Computed values

Compound & Case & Theory & Remark & Bader charge of N (ground state) [e] & Bader charge of N (with the core hole, counting its charge) [e] \\
\hline
amorphous Si3N4 with 4.3 NH2 and 4.3 NH per nm² & surface N atom (bonded to 3 Si; 3.7 Å below the adsorbate-free surface's top heavy atom) beside intact adsorbed Ti(NMe2)4, coverage 0.86 per nm² & r2SCAN on r2SCAN+rVV10 geometries & one small patch, and a learned potential made the glass; the surface is metastable, as it has a lower form; partly dissociated, with a bond stretched by over 18%; a bond of the surface opens & -2.29 & -1.72 \\